First-principles data

Crystal, Space group, Case, Functional, Result
gallium(III) nitride (GaN), -, "Cd on the Ga site neighboring Ge on the Ga site, charge +1, spin 1/2, about C1 symmetry, nucleus: Ga with 4 N at 1.93 to 1.97 Å, 5.16 Å from the atom with the most spin", HSE06, ⁶⁹Ga quadrupole coupling constant 4.19 MHz; η_EFG 0.32; local spin population from Voronoi analysis 0.002 electrons; local s-channel spin population (PAW-sphere projection) -0.001 electrons; local p-channel spin population (PAW-sphere projection) 0.002 electrons; d-projected spin magnetization within the atom's PAW sphere 0.002 electrons
β-gallia, C2/m, "Pt on the Ga site, charge 0, spin 1/2, on the Ga site with 6 O at a mean 2.00 Å, about C1 symmetry, nucleus: Ga with 6 O at 1.89 to 2.11 Å, 3.1 Å from the atom with the most spin", DD-PBE0 on HSE06 geometries, ⁶⁹Ga quadrupole coupling constant -11.6 MHz; local spin population from Voronoi analysis 0.000 electrons